First-principles data

Q: What does SCAN+rVV10 give for Ca2Au10AlGa in P-4m2 (remark: doubtful: it includes the strain energy of another functional's geometry)?
A: The energy of mixing from CaAu5Ga and CaAu5Al in the I-4m2 structure is -1.079 meV/atom.